Simulation summary

* amorphous SiO<sub>2</sub> bearing 4.1 fluorine atoms per square nanometer, C atom (in C3H6O; bonded to 3 H and C; C-C 1.52 Å) of reacted acetone (inserted into a surface Si-O bond), surface coverage 0.69 nm⁻²: HSE06 ΔSCF on r2SCAN+rVV10 geometries (remark: its lab check passed, but had no case like this; one small patch, and a learned potential made the glass; the surface is metastable, as it has a lower form; other products may be lower) core-level C 1s binding energy (from the vacuum level of the adsorbate-free surface, calibrated to one measured line) 290.89 eV